Calculated properties

formula & case & theory & remark & result \\
\hline
hydrogen-passivated (2×1) reconstruction of the silicon (001) surface, outside the reaction site & reaction GeH4(g) → GeH3* + H* (dissociative adsorption) at the two atoms of one dimer (bare Ge and bare Ge), 2.36 nm² cell & rev-vdW-DF2//r2SCAN+rVV10 & r2SCAN+rVV10 missed its lab check on barriers & activation barrier (from the adsorbed state) 0.61 eV; transition-state energy (relative to the separated reactants) 0.31 eV; reverse barrier 1.95 eV; overall barrier (largest rise from any state to a later one) 0.61 eV \\
a-SiO$_{2}$ (F coverage: 4.1 nm⁻²) & reaction F* + HfCl4 → Cl* + HfFCl3, 1.45 nm² cell & rev-vdW-DF2//r2SCAN+rVV10 & r2SCAN+rVV10 missed its lab check on barriers; an unconfirmed saddle; one patch of a glass that a learned potential made; the slab has a lower form & activation barrier (from the adsorbed state) 0.91 eV; transition-state energy (relative to the separated reactants) 0.47 eV \\
a-Si$_{2}$N$_{2}$O with coverages of 1.7 nm⁻² for NH$_{2}$, 3.4 nm⁻² for OH and 3.4 nm⁻² for NH & etch step (*NH)2(*O)Si(OH) + HF(g) → (*NH)2(*O)SiF + H2O(g) (HF replacing OH), at the Si that starts bonded to O at 1.62, O at 1.66, N at 1.70 and N at 1.73 Å, whose 1.62 Å bond breaks, 1.18 nm² cell & RPBE//r2SCAN+rVV10 & r2SCAN+rVV10 missed its lab check on barriers; its edge-sharing tetrahedra may be unusually reactive; one patch of a glass that a learned potential made; one site of one small amorphous model; the surface is metastable, as it has a lower form & activation barrier (from the adsorbed state) 1.37 eV; transition-state energy (relative to the separated reactants) 1.10 eV; reverse barrier (from the adsorbed products) 1.59 eV \\
TiN(100) (clean surface) & reaction CHO2* → CHO* + O* at a full inhibitor layer of HCOOH (bound by HCOOH → CHO2* + ½ H2; 5.6 per nm²), 1.78 nm² cell & RPBE//r2SCAN+rVV10 & r2SCAN+rVV10 missed its lab check on layers' densities and losses & activation barrier 2.44 eV \\
a-Si$_{3}$N$_{4}$ with an areal density of 4.3 per nm² for NH$_{2}$ and 4.3 per nm² for NH & reaction phenol → OPh* + H* (by O-H scission, opening one of the surface's Si-N bonds), 1.16 nm² cell & rev-vdW-DF2//r2SCAN+rVV10 & r2SCAN+rVV10 missed its lab check on barriers; its edge-sharing tetrahedra may be unusually reactive; one patch of a glass that a learned potential made; the slab has a lower form & activation barrier (from the adsorbed state) 1.13 eV; transition-state energy (relative to the separated reactants) 0.12 eV \\
2×1-reconstructed clean Si(001) surface at −3.0% biaxial in-plane strain & reaction SiH3CH3(g) → SiH2CH3* + H* (dissociative adsorption) at the two atoms of one dimer (bare Si and bare Si), 2.22 nm² cell & HSE06-D3(BJ)//r2SCAN+rVV10 & r2SCAN+rVV10 missed its lab check on barriers & activation barrier (from the adsorbed state) 0.37 eV; transition-state energy (relative to the separated reactants) -0.34 eV; reverse barrier 2.05 eV \\
(10$\bar{1}$0)-oriented GaN with one Ga–OH bond per surface Ga and one N–H bond per surface N & etch step *Ga + *OH + HCl(g) → *Ga-Cl + H2O(g) (HCl turning OH into H2O), 0.99 nm² cell & HSE06-D3(BJ)//r2SCAN+rVV10 & not checked against measurements; a higher saddle may lie on the way; the saddle covers only a later part of the step & activation barrier (from the start of the path) 0.23 eV; transition-state energy (relative to the separated reactants) -0.70 eV; overall barrier (largest rise from any state to a later one, desorption included) 0.58 eV \\
OH-terminated 4H-SiC(0001) (one OH per surface Si atom) & reaction O-H* + Ru(tmm)(CO)3 → O-Ru(CO)3(tmm·H)* (Ru(tmm)(CO)3 = tricarbonyl(trimethylenemethane)ruthenium), 0.98 nm² cell & optB88-vdW//r2SCAN+rVV10 & r2SCAN+rVV10 missed its lab check on barriers; on the hexagonally stacked one of this polytype's two terraces & activation barrier (from the adsorbed state) 1.88 eV; transition-state energy (relative to the separated reactants) 1.29 eV \\
amorphous HfO2 with 6.7 OH per nm² & reaction O-H* + Ta(NMe2)5 → O-Ta(NMe2)4* + HNMe2 (first ligand exchange), 1.19 nm² cell & rev-vdW-DF2//r2SCAN+rVV10 & r2SCAN+rVV10 missed its lab check on barriers; a barrierless path may exist; a more strongly bound state lies off this path; one patch of a glass that a learned potential made & activation barrier (from the adsorbed state) 0.27 eV \\
amorphous Al$_{2}$O$_{3}$ film surface with an areal OH density of 7.2/nm² & reaction C2H5S* + H2 → EtSH + H* at a full inhibitor layer of ethanethiol (bound by EtSH + OH* → C2H5S* + H2O; 4.5 per nm²), 1.11 nm² cell & r2SCAN+rVV10 & this method missed its lab check on layers' densities and losses; an approximate top, which may be no true saddle; one patch of a glass that a learned potential made; the slab has a lower form & activation barrier (from the adsorbed state) 1.45 eV; transition-state energy (relative to the separated reactants) 1.40 eV \\
(3 NH$_{2}$ + 1 NH$_{3}$) per 4 top Al atoms on AlN(0001) & reaction N-H* + SiMe2(NMe2)2 → N-SiMe2(NMe2)* + HNMe2 (SiMe2(NMe2)2 = bis(dimethylamino)dimethylsilane), 1.00 nm² cell & HSE06-D3(BJ)//r2SCAN+rVV10 & r2SCAN+rVV10 missed its lab check on barriers; the polar slab has an unscreened field & activation barrier (from the adsorbed state) 2.58 eV; transition-state energy (relative to the separated reactants) 1.98 eV \\